Computed values

Compound & Case & Theory & Remark & Result \\
\hline
bare MgO(100) surface & ordered monolayer of the carboxylic acid C9H18O2 (R-COOH → RCOO* + H*, R = octyl, H* on a surface anion), 4.55 molecules/nm², 2 per cell & optB88-vdW on rev-vdW-DF2 geometries & this kind of calculation missed its lab check; such changes were mostly too negative & change in work function after coating, taken as the vacuum-level step with band bending neglected 1.00 eV \\
C54 TiSi$_2$(001)/Ru(0001) coincidence interface with C at a substitutional Si site & substituting on the most compressed Si site, one solute atom per 0.79 nm², matched at 1:3 surface cells, rotated by 29.9°, Ru strained by 2% and 1.4%, with a the shortest axis and c the longest & r2SCAN meta-GGA & not checked against measurements; an idealized interface, with no sites tried inside the Ru & segregation energy from its most stable form, off the lattice sites beside an empty Si site, in bulk TiSi2 (negative if bound) -0.19 eV \\